Calculated properties

Task: estimate the r2SCAN+rVV10 result for amorphous Al-Hf-Si-Zr-O-N (cation ratio Al:Hf:Si:Zr = 48:42:5:5, N/(N+O) = 0.33) (remark: a learned potential made the glass; this method failed its lab check; its conductivities tend to be low).
Answer: κAF at room temperature 0.811 W m-1 K-1 and thermal diffusivity D at room temperature 0.340 mm²/s

Task: estimate the r2SCAN+rVV10 result for amorphous Si65Ge35 oxide (remark: a learned potential made the glass; this method failed its lab check; its conductivities tend to be low).
Answer: κAF at room temperature 0.735 W m-1 K-1 and thermal diffusivity D at room temperature 0.430 mm²/s